Si in Fd-3m, interstitial V at the perfect screw dislocation, Burgers vector 1/2⟨110⟩, line along ⟨110⟩, core structure: glide set, reconstructed with a double period, one defect per 15.4 Å of line by HSE06 on r2SCAN geometries (remark: not checked against measurements) → most stable charge state at the dislocation core with the Fermi level at mid-gap 1 e, ground-state charge of the defect in bulk material away from the dislocation, E_F at the middle of the band gap 1 e, Fermi level above the bulk VBM at which the defect at the core changes between charge states +1 and 0 0.67 eV, +2/+1 charge-state transition energy in the bulk crystal, away from the dislocation, referenced to the bulk valence band edge 0.44 eV, +1/0 charge-state transition energy in the bulk crystal, away from the dislocation, referenced to the bulk valence band edge 1.00 eV
gallium arsenide in F4̄3m, O dopant on the As sublattice at the Ga-core Lomer dislocation (pure edge), Burgers vector 1/2⟨110⟩, line along ⟨110⟩, glide plane (001), core structure: 5/7 ring, one defect per 16.0 Å of line by HSE06 on r2SCAN geometries (remark: not checked against measurements; the crystal between the cell's cores is strongly sheared) → ground-state charge of the core-segregated defect, Fermi level 47% of the gap above the valence band edge 1 e, equilibrium charge state q in the bulk for E_F = E_VBM + 47% of E_g 1 e, +1/-1 charge-state transition energy in the bulk crystal, away from the dislocation, referenced to the bulk valence band edge 0.97 eV